[r²SCAN] trigonal WTaSiC3 in P3m1: calculated density = 9.586 g/cm^3, avg. NN distance r_NN = 1.980 Å, a-axis lattice constant = 3.185 Å, lattice constant c = 8.457 Å, avg. NN distance at the W site (4 neighbors) = 2.056 Å
[r²SCAN] TiNbGe2As2 in P4mm: calculated density = 7.187 g/cm^3, avg. NN distance r_NN = 2.641 Å, a-axis lattice constant = 3.564 Å, lattice constant c = 7.928 Å, avg. NN distance at the Ge site (8 neighbors) = 2.636 Å
[HSE] tetragonal rubidium gold carbide RbAuC2 in P4/mmm: calculated density = 4.705 g/cm^3, avg. NN distance r_NN = 1.935 Å, a-axis lattice constant = 4.557 Å, lattice constant c = 5.208 Å, avg. NN distance at the Rb site (8 neighbors) = 3.281 Å
[r²SCAN] tetragonal Cd-Au-Zn compound CdAu2Zn in P4/mmm: calculated density = 13.72 g/cm^3, avg. NN distance r_NN = 2.845 Å, a-axis lattice constant = 4.329 Å, lattice constant c = 3.691 Å, avg. NN distance at the Cd site (12 neighbors) = 2.917 Å
[r²SCAN] cubic Ti-V-W compound TiVW2 in F-43m: calculated density = 12.67 g/cm^3, avg. NN distance r_NN = 2.708 Å, a-axis lattice constant = 6.253 Å, avg. NN distance at the Ti site (8 neighbors) = 2.708 Å
[r²SCAN] trigonal sodium lithium scandium phosphide NaLi2ScP2 in P-3m1: calculated density = 2.375 g/cm^3, avg. NN distance r_NN = 2.528 Å, a-axis lattice constant = 4.067 Å, lattice constant c = 7.017 Å, avg. NN distance at the Sc site (6 neighbors) = 2.790 Å
[r²SCAN] tetragonal hafnium vanadium carbide Hf3VC4 in I4/mmm: calculated density = 11.30 g/cm^3, avg. NN distance r_NN = 2.239 Å, a-axis lattice constant = 4.547 Å, lattice constant c = 9.023 Å, avg. NN distance at the V site (6 neighbors) = 2.250 Å
[GGA-PBEsol] CeNiAs in P63/mmc: calculated density = 8.180 g/cm^3, avg. NN distance r_NN = 2.571 Å, a-axis lattice constant = 4.039 Å, lattice constant c = 7.868 Å, avg. NN distance at the Ce site (12 neighbors) = 3.051 Å